We ran BEEF-vdW on CrTi₂Te₄ [#12] (UUD spin structure) and found that its total magnetic moment per atom is 0.19 Bohr magnetons per atom.

When HfFeCd4 [F-43m] is calculated with DFT (r2SCAN) (remark: not the ground state), the total magnetic moment per atom is 0.30 Bohr magnetons per atom.

When Cu₂Cr₃SbS₈ [#166] is calculated with hybrid DFT (HSE06), the total magnetic moment per atom is 0.64 Bohr magnetons per atom.

We ran MS-B86bl on CoPd4Ga5 [P4/mmm] and found that its total magnetic moment per atom is 0.09 Bohr magnetons per atom.

When Ti₄NbCo₅ [#123] ((100) biaxial strain, ε_∥ = -2.4%, ε_⊥ = 0) is calculated with DFT-PBEsol (remark: doubtful), the total magnetic moment per atom is 0.00 Bohr magnetons per atom.

When LiSmAu₂P₂ [#164] is calculated with WC, the total magnetic moment per atom is 0.89 Bohr magnetons per atom.

We ran DD-RSH-CAM on Ni2SiO4 [Fd-3m] and found that its total magnetic moment per atom is 0.57 Bohr magnetons per atom.

When MnPdSb₄ [#10] (parallel spin configuration) is calculated with WC, the total magnetic moment per atom is 0.20 Bohr magnetons per atom.

We ran BEEF-vdW on Pt₃Ni₅ [#123] and found that its total magnetic moment per atom is 0.55 Bohr magnetons per atom.

We ran DFT-PBEsol on MnSnPb [#46] and found that its total magnetic moment per atom is 0.84 Bohr magnetons per atom.

When NbCo₃NiAg [#160] is calculated with hybrid DFT (HSE06), the total magnetic moment per atom is 0.88 Bohr magnetons per atom.

We ran DFT (r2SCAN) on FeNiAs [#189] (parallel spin configuration) and found that its total magnetic moment per atom is 0.94 Bohr magnetons per atom.

When ScMnIr4 [F-43m] is calculated with DFT (r2SCAN) (remark: not the ground state), the total magnetic moment per atom is 0.87 Bohr magnetons per atom.

We ran DFT-PBEsol on LiHoO₂ [#166] and found that its total magnetic moment per atom is 1.00 Bohr magnetons per atom.

When Pt3PdCo4 [P4mm] is calculated with DFT (LDA), the total magnetic moment per atom is 1.04 Bohr magnetons per atom.

We ran DFT (r2SCAN) on Co₂Ag₃Cu₃ [#38] (+3% shear deformation between [010] and [001]) and found that its total magnetic moment per atom is 0.45 Bohr magnetons per atom.

When CoAgCu₆ [#10] is calculated with HSE12s, the total magnetic moment per atom is 0.25 Bohr magnetons per atom.

When In2TiFCl4 [P4/mmm] is calculated with DFT (LDA), the total magnetic moment per atom is 0.12 Bohr magnetons per atom.

We ran EV93 on CsCl-type MnRh (parallel spin configuration) and found that its total magnetic moment per atom is 2.05 Bohr magnetons per atom.

When Y₂TiIrSi₂ [#115] is calculated with vdW-DF-cx, the total magnetic moment per atom is 0.15 Bohr magnetons per atom.

We ran PBEsol+SOC on TiRhCoCu [#216] and found that its total magnetic moment per atom is 0.13 Bohr magnetons per atom.

We ran DFT-PBEsol on CrFeSi₂ [#225] and found that its total magnetic moment per atom is 0.35 Bohr magnetons per atom.

When NbCo₂ [#194] (uniaxial [0001] strain of -1.5%) is calculated with PBEsol+SOC, the total magnetic moment per atom is 0.27 Bohr magnetons per atom.

When UFeS₃ [#63] (+2.4% [001] uniaxial strain, lateral dimensions fixed) is calculated with PBEsol+SOC, the total magnetic moment per atom is 0.35 Bohr magnetons per atom.

When O [R-3m] (at 1.5 GPa) is calculated with LC-ωPBE, the total magnetic moment per atom is 1.00 Bohr magnetons per atom.

We ran DFT-PBEsol on Fe₄Pt₃Mn [#47] and found that its total magnetic moment per atom is 1.88 Bohr magnetons per atom.

We ran DFT (r2SCAN) on RhCo₂Ni [#25] (+1.5% (001) biaxial strain) and found that its total magnetic moment per atom is 1.35 Bohr magnetons per atom.

When ZrCuAl [#74] is calculated with DFT (r2SCAN) (remark: doubtful: two programs disagree under PBEsol), the total magnetic moment per atom is 0.35 Bohr magnetons per atom.

When MgCr₃VS₈ [#160] is calculated with DFT (r2SCAN), the total magnetic moment per atom is 0.69 Bohr magnetons per atom.

When Fe₂PtNi₃ [#123] (-1.6% (001) biaxial strain) is calculated with DFT-PBEsol, the total magnetic moment per atom is 1.20 Bohr magnetons per atom.

When CrRh₁₂Zn₃ [#123] (cell parameters taken from CrPt₁₂Zn₃) is calculated with DFT (r2SCAN), the total magnetic moment per atom is 0.11 Bohr magnetons per atom.

We ran HISS on PuSe₂ [#129] and found that its total magnetic moment per atom is 1.65 Bohr magnetons per atom.